DFT (r2SCAN) run on Ag3 Br3 Fr2 I2 in C2/m finished: average distance from the Ag site to the atoms in its nearest-neighbour shell = 2.917 Å
DFT (r2SCAN) run on c-zirconium(IV) nitride, +1% isotropic strain within the (110) plane finished: lowest optical-branch frequency at the BZ center (negative for an imaginary mode) = 119.8 cm^-1